At the r²SCAN+D3(BJ)-ATM level, the (010) surface of ScPdAu4 (C2/m) (17.3 Å film) shows a surface formation energy of 1.42 J m⁻².
According to HSEsol, a 2D sheet of TiHfSSe3 has a computed maximum bandgap in the neighbourhood of the Fermi energy of 0.649 eV and a computed highest occupied to lowest unoccupied eigenvalue gap of 0.649 eV.